Calculated properties

transition-state theory on r2SCAN-D4//PBE0-D3(BJ) gives the gas-phase reaction GaH2Me → GaH + CH4 (remark: not checked against measurements) a log10 of the first-order rate coefficient at the high-pressure limit, in s⁻¹, at 200 °C of -13.9, a log10 of the first-order rate coefficient at the high-pressure limit, in s⁻¹, at 300 °C of -9.0 and a log10 of the first-order rate coefficient at the high-pressure limit, in s⁻¹, at 400 °C of -5.6.
transition-state theory on CCSD(T)//PBE0-D3(BJ) gives the gas-phase reaction AlH2Me → AlH + CH4 (remark: not checked against measurements) a log10 of the first-order rate coefficient at the high-pressure limit, in s⁻¹, at 200 °C of -20.5, a log10 of the first-order rate coefficient at the high-pressure limit, in s⁻¹, at 300 °C of -14.5 and a log10 of the first-order rate coefficient at the high-pressure limit, in s⁻¹, at 400 °C of -10.3.
transition-state theory on ωB97M(2)//PBE0-D3(BJ) gives the gas-phase reaction TiCl3(OtBu) → TiCl3(OH) + Me2C=CH2 (remark: not checked against measurements) a log10 of the first-order rate coefficient at the high-pressure limit, in s⁻¹, at 300 °C of -0.1 and a log10 of the first-order rate coefficient at the high-pressure limit, in s⁻¹, at 400 °C of 2.0.